First-principles data

interstitial Si near the interface of SiO2 on Si(001) (model 3), 4.2 Å into the amorphous SiO2 from interface 1, bonded to 4 O at charge +2, bonded to 3 O + 1 Si at charge 0 by HSE06 hybrid DFT (remark: one site in one model; the defect moves or rebonds away from this site) -> total spin moment in charge state 0 0.00 μB, shortest bond length of the Si atom, to O, charge state 0 1.639 Å, IAO atomic charge of Si for the defect in charge state 0 1.36 e
N at an O vacancy near the interface of amorphous Al2O3 with ZnO(11-20), 0.5 Å into the amorphous Al2O3 from interface 1 by HSE06 hybrid DFT (remark: one site in one model) -> total spin moment in charge state -1 0.00 μB, shortest bond length of the N atom, to Al, charge state -1 1.827 Å, IAO atomic charge of N for the defect in charge state -1 -1.28 e
substitutional P on the Si sublattice with added H, near the interface of HfO2/SiO2 on Si0.75Ge0.25(001) with the in-plane lattice constant of Si, 2.1 Å into the Si0.75Ge0.25 from interface 1, the upper (001) face of Si0.75Ge0.25 against SiO2 by HSE06 hybrid DFT (remark: one site in one model; its depth differs with its charge) -> total spin moment in charge state +2 0.00 μB
In on Al's site near the interface of amorphous Al2O3 on amorphous InGa3Zn2O8, 2.3 Å into the amorphous Al2O3 from interface 2, at a site bonded to 4 O by HSE06 hybrid DFT (remark: one site in one model) -> total spin moment in charge state +1 1 μB, shortest bond length of the In atom, to O, charge state +1 2.002 Å, IAO atomic charge of In for the defect in charge state +1 1.32 e, largest Hirshfeld atomic magnetic moment, on O, in charge state +1 0.55 μB
one carbon atom on defect-free free-standing single-layer hexagonal BN, where it lands by HSE06-D3(BJ) on r2SCAN+rVV10 geometries -> net spin moment 2 μB, calculated Eg at Γ (72-atom periodic sheet) 3.54 eV
In on Hf's site near the interface of amorphous HfO2 on amorphous InGa3Zn2O8, 2.2 Å into the amorphous HfO2 from interface 2, at a site bonded to 6 O by HSE06 hybrid DFT (remark: one site in one model) -> total spin moment in charge state -1 0.00 μB, shortest bond length of the In atom, to O, charge state -1 2.030 Å, IAO atomic charge of In for the defect in charge state -1 1.21 e
silicon vacancy near the interface between SiO2 and Si0.75Ge0.25(110) strained to the Si lattice, 8.7 Å into the Si0.75Ge0.25 from interface 1, at a site bonded to 4 Si by HSE06 hybrid DFT (remark: one site in one model) -> total spin moment in charge state -1 1 μB, d_min(Si–Si) across the vacancy, q = -1 2.72 Å, largest Hirshfeld atomic magnetic moment, on Si, in charge state -1 0.24 μB
oxygen vacancy with 2 incorporated hydrogen atoms near the interface of amorphous SiO2 on amorphous InGaZnO4, 5.6 Å into the amorphous SiO2 from interface 2 by HSE06 hybrid DFT (remark: one site in one model) -> total spin moment in charge state +2 0.00 μB